| compound | symmetry | method | modulus of elasticity in shear [GPa] | Young's modulus (Y) [GPa] |
|---|---|---|---|---|
| TaOs3 | Pm-3m, #221 | DFT (r2SCAN) | 183 | 468 |